Computed values

r2SCAN+rVV10 run on orthorhombic La₂Ag₃Au (Pmm2, #25) finished: density of states within about 0.2 eV of the Fermi level = 0.787 states/eV per atom
r2SCAN+rVV10 run on orthorhombic ordered SnSe₀.₅Te₀.₅ (Pmn2₁, #31), +2.4% axial strain in the [100] direction finished: calculated smallest direct gap = 0.859 eV
r2SCAN run on Rb2KCu3Bi2 (R-3m) finished: hole mass (harmonic mean over directions) = 0.693 m_e
AM05 run on orthorhombic ordered ZnS₀.₂₅Se₀.₇₅ (Amm2, #38), -0.5% axial strain in the [010] direction finished: mean electron mass = 0.12 electron masses
PBEsol run on tetragonal ScMn₃Cu₁₂ (P4/mmm, #123) (remark: not the ground state) finished: density of states within about 0.4 eV of the Fermi level = 0.721 states/eV per atom, spin polarisation near the Fermi level = -52.04 %, largest spin moment on one atom = 3.639 μB
SCAN+rVV10 run on monoclinic C₃H₈ClNO₄ (P2₁/c, #14) (remark: doubtful) finished: hole mass (harmonic mean over directions) = 4.510 m_e
r2SCAN run on cubic Pt₃Si (Pm3̄m, #221) finished: elastic constant C44 = 74.55 GPa, Poisson's ratio (Hill average) = 0.377, longitudinal speed of sound in a polycrystal = 4.439 km/s, transverse speed of sound in a polycrystal = 1.971 km/s, elastic Debye temperature = 270.9 K
HSE06 run on CsBi4Te6 (C2/m) finished: calculated band gap = 0.81 eV [measured: band gap 0.1 eV (approximate value)]